| Formula | Symmetry | Method | Result |
|---|---|---|---|
| (111)-oriented fcc iron surface | - | BEEF-vdW, on RPBE's structures | adsorption energy of H by BEEF-vdW -0.52 eV; adsorption energy of Cl by BEEF-vdW -1.65 eV; adsorption energy of H less that of Cl by BEEF-vdW 1.13 eV |
| B6 Fe12 Nd1 | R-3m, rhombohedral | r²SCAN | volume 10.6 Å³ per atom |
| pyrochlore lanthanum hafnate | - | derived from HSE06, and from the study of doping limits (r2SCAN, against HSE06's band edges) | span between the two doping limits 3.97 eV |
| (110)-oriented Co8 La1 Si5 surface | I4/mcm, tetragonal | r²SCAN | surface energy 2.09 J/m² |